Calculated properties

Compound & Space group & System & Theory & Remark & Result \\
\hline
AuCu$_2$Zn & Pmm2, no. 25 & - & TASK & - & density of states within about 0.2 eV of the Fermi energy 0.247 states/eV per atom; Fermi-surface average of v$_F$ 11.06 10⁵ m/s \\
V$_4$Rh$_5$ & I4/mmm, no. 139 & - & DFT (PBEsol) & - & density of states within about 0.2 eV of the Fermi energy 1.194 states/eV per atom \\
Ta$_2$NbMo$_2$S$_{10}$ & Cm, no. 8 & two-dimensional structure, 2 layers & BEEF-vdW & - & density of states within about 0.2 eV of the Fermi energy 0.428 states/eV per atom \\
Ni2AuCu & I-4m2 & (100) surface, 7.3 Å film & r2SCAN meta-GGA & - & density of states within about 0.2 eV of the Fermi energy 0.689 states/eV per atom; near-E$_F$ spin polarization -59.49 %; highest spin moment of any atom 0.871 μ_B \\
(100) AgCuSn surface & I4/mmm, no. 139 & 6.2 Å film & r2SCAN meta-GGA & - & density of states within about 0.2 eV of the Fermi energy 0.385 states/eV per atom \\
(0001) Cu$_3$Si surface & P6$_3$/mmc, no. 194 & 4.1 Å film & DFT-LDA & doubtful & density of states within about 0.2 eV of the Fermi energy 0.413 states/eV per atom \\
ZrNbGa & P4/nmm & (100) surface, 9.6 Å film & WC & - & density of states within about 0.2 eV of the Fermi energy 0.960 states/eV per atom \\
MgHfZn2 & Fm-3m & (110) surface, 4.6 Å film & r2SCAN meta-GGA & - & density of states within about 0.2 eV of the Fermi energy 0.825 states/eV per atom \\